Simulation summary

Compound & Space group & System & Functional & Remark & Result \\
\hline
monoclinic ZrO2 & P21/c & La on Zr's site next to N on O's site, charge +1, spin 1/2, on the O site with 3 Zr at a mean 2.09 Å, about C1 symmetry, nucleus: Zr with 7 O at 2.04 to 2.31 Å, 3.15 Å from the atom with the most spin & DD-PBE0 on HSE06 geometries & - & ⁹¹Zr nuclear quadrupole coupling constant (NQCC) -37.2 MHz; Voronoi atomic spin population ρ 0.011 electrons \\
GaN(10-10), with one F on each top Ga and one H on each top N & - & surface F atom (bonded to Ga, and to Mo of the adsorbate; level with the adsorbate-free surface's top heavy atom) beside reacted MoO2Cl2 (turned into Cl2FMoO2 (with F from the slab, on F and Ga)), coverage 1.01 per nm² & r²SCAN on r²SCAN+rVV10 geometries & other products may be lower & Q_Bader of F (ground state) -0.76 e; net Bader charge of the core-ionized fluorine atom, core-hole charge included -0.02 e \\
GaAs (110) surface, otherwise clean & - & reaction H* + H* → H2(g) (recombinative desorption) at two top atoms that face each other across a trough (Ga-H and As-H), 1.35 nm² cell & transition-state theory on ωB97M-V//r²SCAN+rVV10 & r2SCAN+rVV10 missed its lab check on barriers & base-10 logarithm of the barrier-crossing rate constant in s⁻¹ at 400 °C 5.9; base-10 logarithm of the barrier-crossing rate constant in s⁻¹ at 550 °C 7.2; base-10 logarithm of the barrier-crossing rate constant in s⁻¹ at 700 °C 8.1 \\
OH-terminated α-cristobalite SiO2(101) bearing 4.9 single Si–OH groups per square nanometer & - & N atom (in a molecule with no bond to the surface; bonded to 2 C and Ta; one of 5 alike) of intact adsorbed Ta(NMe2)5, coverage 0.61 per nm² & PBEsol ΔSCF on r²SCAN+rVV10 geometries & its lab check passed, but had no case like this; at best metastable, as a reacted form is lower & N 1s binding energy (referenced to the vacuum level of the adsorbate-free surface, calibrated to one measured line) 403.02 eV \\
amorphous In-Zn oxide (In:Zn = 1:2) & - & Zn atom (bonded to 3 O and 1 H; to 4 O without the defect; 1.83 Å from the defect) at an O vacancy holding one H (charge +1; as H on metal; the missing O was bonded to 4 Zn; nearest metals Zn at 1.9 Å, Zn at 1.9 Å, Zn at 2.4 Å, Zn at 3.1 Å and Zn at 3.2 Å) & r2SCAN meta-GGA & such values missed their lab check; a learned potential made the glass & electric quadrupole interaction constant C_Q(⁶⁷Zn) -25.1 MHz; electric-field-gradient (EFG) asymmetry η 0.46 \\
cuprite (red copper oxide) & - & Ir atom occupying a Cu lattice site & r²SCAN with HSE06 band edges & a charge may not be stable; a further charge may be stable & highest stable charge state 2 e; lower limit of the stable charge states -2 e \\
hexagonal La2O3 & P-3m1 & Y on La's site next to a vacancy of O, in its lowest form at each charge & HSE06 hybrid DFT & the supercell may bias an open shell's anisotropy; not checked against measurements & P_min (q = +1, EF at VBM), lowest principal value of the elastic dipole tensor Pij (P > 0 for expansion) -2.0 eV; elastic dipole P_mid (intermediate eigenvalue, positive for outward expansion of the crystal), charge +1, EF = VBM -1.4 eV; highest principal component of the elastic dipole tensor, P_max (charge state +1, Fermi level at the valence band maximum, positive for expansion of the host) -1.1 eV \\
Si(110), with one H on each top Si atom & - & etch step (*Si)(*SiH)SiH2 → the surface without it + SiH2(g) (SiH2 leaving; once the site has reacted with 1 H2), 1.25 nm² cell & r²SCAN+rVV10 & - & ΔZPE (separated products minus reactants) -0.19 eV \\